We ran GGA-PBEsol on CaMgLa$_4$Se$_3$S$_3$ [P2/m] and found that its cell volume per atom is 24.6 Å3/atom.